According to r2SCAN+rVV10, Sn₂MnSe₃S₃ in Cm (+0.5% (001) biaxial strain) has a largest atomic spin magnetic moment of 3.367 μB. At the PET-MAD-S 1.6+D3(BJ) (machine-learned potential) level, MgHg2ZnTe4 in R3m (R3m order with 30% unlike pairs) shows a formation energy from the elements of -0.5 eV per atom. At the PET-MAD-S 1.6 (machine-learned potential) level, TaCu in R3̄m shows a lowest Γ-point phonon frequency excluding acoustic modes (imaginary reported as negative) of 93.82 1/cm. At the OFR2 level, MnCu₅Sb in P4/mmm (remark: doubtful: it includes the strain energy of another functional's geometry) shows a formation energy from the elements of 0.1 eV per atom. At the r²SCAN level, Ir₆SnGe in P4/nbm shows a formation energy from the elements of 0.0 eV per atom. According to PBEsol, Mg2TeO5 in Cmcm (remark: doubtful: two programs disagree under PBEsol) has a calculated bandgap energy of 2.3 eV. At the AFQMC level, LiAlS2 in R-3m shows a cohesive energy Ec of 4.074 eV per atom. According to WC, delta-oxovanadium(V) phosphate (ε_[001] = +1%, uniaxial) has a strain energy of 0.696 meV/atom and a σ_uniaxial (tensile > 0) of 1.632 GPa. At the TPSS level, TaN in P63mc (remark: doubtful) shows an average Fermi velocity of 2.511 10⁵ m/s. At the HSE03+SOC level, Cs₂NaZnF₆ in Fm3̄m (+0.5% (111) biaxial strain) shows a calculated bandgap energy of 0.0 eV. According to r2SCAN+D3(BJ), C₆H₁₂N₂PdS₄ in P1̄ (external pressure of 1.5 GPa) has a harmonic mean of the directional hole effective masses of 2.294 m0. According to LDA, strontium fluorotitanate in R3̄m (remark: doubtful: it includes the strain energy of another functional's geometry) has a formation energy from the elements of -3.9 eV per atom. According to MACE-MPA-0 (machine-learned potential), Ba₃IrO₅ in Immm (remark: without LO-TO splitting) has a highest phonon wavenumber at q = 0 (without LO–TO splitting) of 559 1/cm. According to PBEsol, MgCd₂SnO₄ in Imm2 (external pressure of 15 GPa) has an electronic DOS in a window of about ±0.2 eV centered on the Fermi energy of 0.144 states/eV per atom. According to PET-MAD-S 1.6 (machine-learned potential), Rb₂Cd₂SbBi in P4mm has an elastic stiffness coefficient c44 of 9.77 GPa, a Poisson's ratio (Hill) of 0.255, a longitudinal sound speed in the polycrystalline material of 2.495 km/s, a polycrystalline shear wave velocity of 1.430 km/s and a θD^el of 144.3 K. According to PBE0-1/3, BaPd₂S₄ in P2₁/m has a calculated bandgap energy of 3.1 eV. At the HSE06 level, Mg₃SeTe₂ in P3̄m1 shows a calculated bandgap energy of 1.2 eV. At the HISS level, Fe₆PtPdNi₂ in P4mm ((001) in-plane biaxial strain of -4.5%, no out-of-plane cell relaxation) (remark: doubtful: the run may have ended in a false, metastable or unconverged electronic or spin state) shows an electronic DOS in a window of about ±0.2 eV centered on the Fermi energy of 0.280 states/eV per atom and a spin polarisation of the electronic states near the Fermi level of -36.54 %. At the r²SCAN level, Y3AgO in P4/mbm shows a crystallographic density Dx of 6.094 g cm⁻³, a mean nearest-neighbour distance of 2.531 Å, a length of lattice vector a of 6.614 Å, a c-axis lattice parameter of 4.866 Å and an average distance from the Ag site to its 8 nearest neighbors of 3.183 Å. According to PBEsol+D4, Be₂Zn₅S₇ in R3m (+1% (0001) biaxial strain) has a CBM effective mass of 0.24 m0. According to HSE06, D0a MoNi₃ (+1.6% (001) biaxial strain) has a calculated bandgap energy of 0.0 eV. According to MS-PBEl, ZrTi₂Se₆ in P3̄1m (remark: doubtful: it includes the strain energy of another functional's geometry) has a formation energy from the elements of -1.2 eV per atom. According to r²SCAN, HfTaW₂C₄ in C2/m (+1.6% (001) biaxial strain) has a d_max from W to its first coordination shell of 2.340 Å and a lattice strain perpendicular to the (001) planes of -0.894 %. At the LDA level, barium iron tantalate in P4/mmm (using the Sr₂FeTaO₆ cell parameters) shows an electronic DOS in a window of about ±0.2 eV centered on the Fermi energy of 0.259 states/eV per atom, a spin polarisation of the electronic states near the Fermi level of -41.35 % and a largest atomic spin magnetic moment of 3.087 μB. At the r2SCAN+D3(BJ) level, C₄H₉NO₂Se in P1̄ (external pressure of 1.5 GPa) shows a length of lattice vector a of 5.086 Å, a unit-cell edge length b of 5.414 Å, a c-axis lattice parameter of 11.12 Å, a crystallographic density Dx of 2.135 g cm⁻³, a mean nearest-neighbour distance of 1.151 Å and a shortest C nearest-neighbour distance of 1.086 Å. At the HSE12s+SOC level, Ni2Pd2In5Bi in P3m1 shows a calculated bandgap energy of 0.0 eV. At the rVV10 level, Sr₄In₂Au₆Sn₃Ge₅ in Fmm2 shows a calculated bandgap energy of 0.0 eV. According to PET-OMat-S (machine-learned potential), La₂Cu₂AlGa₅ in Amm2 (+2.4% axial strain along [001] at fixed cross-section) has a strain energy of 3.796 meV/atom and a σ_uniaxial (tensile > 0) of 2.542 GPa. At the HSE06 level, MnSn₃O₈ in R3̄m shows a magnetic moment per atom of 0.2 μB/atom. At the PBEsol level, FeSnAl in I4mm shows a crystallographic density Dx of 7.325 g cm⁻³, a mean nearest-neighbour distance of 2.604 Å, a length of lattice vector a of 3.277 Å, a c-axis lattice parameter of 8.508 Å and an average distance from the Sn site to its 10 nearest neighbors of 2.770 Å. According to mBEEF, CoNi₃Cu₂ in P3m1 (+2.4% axial strain along [112̄0] at fixed cross-section) has a calculated bandgap energy of 0.0 eV. At the PET-OMat-S (machine-learned potential) level, Fe3Co4Si in P4/mmm (remark: without LO-TO splitting) shows a highest phonon wavenumber at q = 0 (without LO–TO splitting) of 325 1/cm.